We ran r²SCAN+U and HSE06 on BaSr3Mn4O12 (space group P-6m2) (remark: signs depend on the cell's orientation) and found that its piezoelectric stress coefficient (e22) is 0.13 C/m². When orthorhombic silver thioarsenate (space group Pmn2_1, no. 31) is calculated with r²SCAN (remark: signs depend on the cell's orientation), the piezoelectric stress coefficient (e15) is 0.16 C/m², the piezoelectric stress coefficient (e24) is 0.20 C/m², the piezoelectric stress coefficient (e31) is 0.09 C/m², the piezoelectric stress coefficient (e32) is 0.28 C/m² and the piezoelectric stress coefficient (e33) is -0.65 C/m². When orthorhombic BiZnCa2Sb (space group Cmc2_1, no. 36) is calculated with r²SCAN+rVV10 and r²SCAN (remark: signs depend on the cell's orientation), the piezoelectric stress coefficient (e15) is -0.08 C/m², the piezoelectric stress coefficient (e24) is -0.20 C/m², the piezoelectric stress coefficient (e31) is -0.31 C/m², the piezoelectric stress coefficient (e32) is -0.58 C/m² and the piezoelectric stress coefficient (e33) is 1.28 C/m². We ran r²SCAN on monoclinic TiMgSiO5 (space group Cc, no. 9) (remark: signs depend on the cell's orientation) and found that its piezoelectric stress coefficient (e31) is -1.24 C/m², its piezoelectric stress coefficient (e32) is -1.02 C/m², its piezoelectric stress coefficient (e33) is -7.54 C/m² and its piezoelectric stress coefficient (e35) is 2.63 C/m². We ran r²SCAN on half-Heusler AlLiGe (remark: signs depend on the cell's orientation) and found that its piezoelectric stress coefficient (e14) is 0.52 C/m². When Zr3SnO8 (space group P-43m) is calculated with r²SCAN (remark: signs depend on the cell's orientation), the piezoelectric stress coefficient (e14) is 1.95 C/m². We ran r²SCAN on KCu2NbS4 (space group Ama2) (remark: signs depend on the cell's orientation) and found that its piezoelectric stress coefficient (e15) is 0.35 C/m², its piezoelectric stress coefficient (e24) is 0.04 C/m², its piezoelectric stress coefficient (e31) is 0.07 C/m², its piezoelectric stress coefficient (e32) is -0.01 C/m² and its piezoelectric stress coefficient (e33) is 0.11 C/m². We ran r²SCAN on orthorhombic RbVO6S (space group P2_12_12_1, no. 19) (remark: signs depend on the cell's orientation) and found that its piezoelectric stress coefficient (e14) is -0.07 C/m², its piezoelectric stress coefficient (e25) is -0.02 C/m² and its piezoelectric stress coefficient (e36) is 0.01 C/m². When monoclinic AuBrF6 (space group P2_1, no. 4) is calculated with r²SCAN+rVV10 and r²SCAN (remark: signs depend on the cell's orientation), the piezoelectric stress coefficient (e34) is 0.03 C/m² and the piezoelectric stress coefficient (e36) is 0.02 C/m². We ran r²SCAN+U and HSE06 on orthorhombic WY3O7 (space group C222_1, no. 20) (remark: signs depend on the cell's orientation) and found that its piezoelectric stress coefficient (e14) is -0.08 C/m², its piezoelectric stress coefficient (e25) is 0.01 C/m² and its piezoelectric stress coefficient (e36) is 0.01 C/m². When Sr4LaMn5O13 (space group Pm) is calculated with r²SCAN+U and HSE06 (remark: signs depend on the cell's orientation), the piezoelectric stress coefficient (e11) is 0.08 C/m², the piezoelectric stress coefficient (e12) is -0.07 C/m², the piezoelectric stress coefficient (e13) is 0.12 C/m², the piezoelectric stress coefficient (e15) is 0.01 C/m², the piezoelectric stress coefficient (e24) is 0.07 C/m² and the piezoelectric stress coefficient (e26) is -0.02 C/m². When hexagonal LaTeF (space group P-6m2, no. 187) is calculated with r²SCAN (remark: signs depend on the cell's orientation), the piezoelectric stress coefficient (e22) is -0.28 C/m². When orthorhombic ordered Hg0.25Cd0.75S (space group Pmn2_1, no. 31) is calculated with r²SCAN+rVV10 and r²SCAN (remark: signs depend on the cell's orientation), the piezoelectric stress coefficient (e15) is -0.26 C/m², the piezoelectric stress coefficient (e24) is -0.25 C/m², the piezoelectric stress coefficient (e31) is -0.31 C/m², the piezoelectric stress coefficient (e32) is -0.31 C/m² and the piezoelectric stress coefficient (e33) is 0.54 C/m². When triclinic Se2S (space group P1, no. 1) is calculated with r²SCAN+rVV10 and r²SCAN (remark: signs depend on the cell's orientation), the piezoelectric stress coefficient (e11) is -0.05 C/m², the piezoelectric stress coefficient (e12) is 0.00 C/m², the piezoelectric stress coefficient (e13) is -0.02 C/m², the piezoelectric stress coefficient (e14) is 0.03 C/m², the piezoelectric stress coefficient (e15) is 0.00 C/m² and the piezoelectric stress coefficient (e16) is -0.04 C/m². When triclinic ordered Hf0.5Ti0.5O2 (space group P1, no. 1) is calculated with r²SCAN (remark: signs depend on the cell's orientation), the piezoelectric stress coefficient (e11) is -0.10 C/m², the piezoelectric stress coefficient (e12) is -0.40 C/m², the piezoelectric stress coefficient (e13) is 0.04 C/m², the piezoelectric stress coefficient (e14) is 0.10 C/m², the piezoelectric stress coefficient (e15) is -0.08 C/m² and the piezoelectric stress coefficient (e16) is 1.26 C/m². We ran r²SCAN on monoclinic Sn2Be2AsP3 (space group C2, no. 5) (remark: signs depend on the cell's orientation) and found that its piezoelectric stress coefficient (e34) is -0.04 C/m² and its piezoelectric stress coefficient (e36) is -0.05 C/m². We ran r²SCAN on monoclinic BaLiB3S6 (space group Cc, no. 9) (remark: signs depend on the cell's orientation) and found that its piezoelectric stress coefficient (e11) is 0.06 C/m², its piezoelectric stress coefficient (e12) is -0.12 C/m², its piezoelectric stress coefficient (e13) is -0.02 C/m², its piezoelectric stress coefficient (e15) is 0.00 C/m², its piezoelectric stress coefficient (e24) is 0.01 C/m² and its piezoelectric stress coefficient (e26) is -0.07 C/m². When MgGa2GeN4 (space group I-42m) is calculated with r²SCAN (remark: signs depend on the cell's orientation), the piezoelectric stress coefficient (e14) is -0.43 C/m² and the piezoelectric stress coefficient (e36) is -0.58 C/m². When triclinic VAgP2Se6 (space group P1, no. 1) is calculated with r²SCAN+rVV10 and HSE06 (remark: signs depend on the cell's orientation), the piezoelectric stress coefficient (e21) is -0.16 C/m², the piezoelectric stress coefficient (e22) is 0.11 C/m², the piezoelectric stress coefficient (e23) is 0.02 C/m², the piezoelectric stress coefficient (e24) is 0.01 C/m², the piezoelectric stress coefficient (e25) is -0.01 C/m² and the piezoelectric stress coefficient (e26) is 0.01 C/m². We ran r²SCAN+rVV10 and r²SCAN on chalcopyrite LiInSe2 (space group I-42d) (remark: signs depend on the cell's orientation) and found that its piezoelectric stress coefficient (e14) is 0.15 C/m² and its piezoelectric stress coefficient (e36) is 0.18 C/m². When tetragonal Al2AuAgTe4 (space group I-4, no. 82) is calculated with r²SCAN+rVV10 and r²SCAN (remark: signs depend on the cell's orientation), the piezoelectric stress coefficient (e14) is 0.18 C/m², the piezoelectric stress coefficient (e15) is -0.02 C/m², the piezoelectric stress coefficient (e31) is 0.02 C/m² and the piezoelectric stress coefficient (e36) is -0.02 C/m². When cubic MnCo3Se4 (space group P-43m, no. 215) is calculated with r²SCAN+U and PBEsol+U (remark: signs depend on the cell's orientation), the piezoelectric stress coefficient (e14) is -0.22 C/m². We ran r²SCAN on hexagonal Al2CuAgO4 (space group P-6m2, no. 187) (remark: signs depend on the cell's orientation) and found that its piezoelectric stress coefficient (e22) is 0.02 C/m². When cubic Zn4P6N12Te (space group I-43m, no. 217) is calculated with r²SCAN (remark: signs depend on the cell's orientation), the piezoelectric stress coefficient (e14) is 0.13 C/m². When tetragonal GaFe2AgTe4 (space group I-42m, no. 121) is calculated with r²SCAN+rVV10 and PBEsol+U (remark: signs depend on the cell's orientation), the piezoelectric stress coefficient (e14) is 0.10 C/m² and the piezoelectric stress coefficient (e36) is 0.18 C/m². When triclinic AlGaZnTe2Se2 (space group P1, no. 1) is calculated with r²SCAN+rVV10 and r²SCAN (remark: signs depend on the cell's orientation), the piezoelectric stress coefficient (e21) is 0.01 C/m², the piezoelectric stress coefficient (e22) is 0.02 C/m², the piezoelectric stress coefficient (e23) is 0.03 C/m², the piezoelectric stress coefficient (e24) is -0.02 C/m², the piezoelectric stress coefficient (e25) is -0.06 C/m² and the piezoelectric stress coefficient (e26) is 0.02 C/m². When triclinic Al2ZnTe3Se (space group P1, no. 1) is calculated with r²SCAN+rVV10 and r²SCAN (remark: signs depend on the cell's orientation), the piezoelectric stress coefficient (e11) is 0.01 C/m², the piezoelectric stress coefficient (e12) is 0.00 C/m², the piezoelectric stress coefficient (e13) is 0.00 C/m², the piezoelectric stress coefficient (e14) is 0.06 C/m², the piezoelectric stress coefficient (e15) is 0.03 C/m² and the piezoelectric stress coefficient (e16) is 0.00 C/m². When monoclinic ZnSrB2O5 (space group C2, no. 5) is calculated with r²SCAN (remark: signs depend on the cell's orientation), the piezoelectric stress coefficient (e14) is -0.04 C/m², the piezoelectric stress coefficient (e16) is 0.02 C/m², the piezoelectric stress coefficient (e21) is -0.08 C/m², the piezoelectric stress coefficient (e22) is -0.75 C/m², the piezoelectric stress coefficient (e23) is 0.00 C/m² and the piezoelectric stress coefficient (e25) is -0.15 C/m². We ran r²SCAN+rVV10 and r²SCAN on triclinic SnAu2BaSe3S (space group P1, no. 1) (remark: signs depend on the cell's orientation) and found that its piezoelectric stress coefficient (e11) is -0.12 C/m², its piezoelectric stress coefficient (e12) is -0.08 C/m², its piezoelectric stress coefficient (e13) is 0.09 C/m², its piezoelectric stress coefficient (e14) is -0.02 C/m², its piezoelectric stress coefficient (e15) is -0.06 C/m² and its piezoelectric stress coefficient (e16) is -0.05 C/m². We ran r²SCAN on orthorhombic Ga5P3Te2S (space group Pmm2, no. 25) (remark: signs depend on the cell's orientation) and found that its piezoelectric stress coefficient (e15) is 0.21 C/m², its piezoelectric stress coefficient (e24) is 0.20 C/m², its piezoelectric stress coefficient (e31) is 0.19 C/m², its piezoelectric stress coefficient (e32) is 0.03 C/m² and its piezoelectric stress coefficient (e33) is 0.09 C/m². We ran r²SCAN on Zn(IO3)2 (space group P21) (remark: signs depend on the cell's orientation) and found that its piezoelectric stress coefficient (e14) is -0.08 C/m², its piezoelectric stress coefficient (e16) is -0.73 C/m², its piezoelectric stress coefficient (e21) is -0.73 C/m², its piezoelectric stress coefficient (e22) is -1.06 C/m², its piezoelectric stress coefficient (e23) is -0.88 C/m² and its piezoelectric stress coefficient (e25) is -0.07 C/m². We ran r²SCAN on tetragonal Ca2Ga2SiO8H2 (space group I-42m, no. 121) (remark: signs depend on the cell's orientation) and found that its piezoelectric stress coefficient (e14) is -0.21 C/m² and its piezoelectric stress coefficient (e36) is -0.09 C/m².